- CoNi2 (No. 63), (001) face: BEEF-vdW, on RPBE's structures E_ads(O) from BEEF-vdW 0.05 eV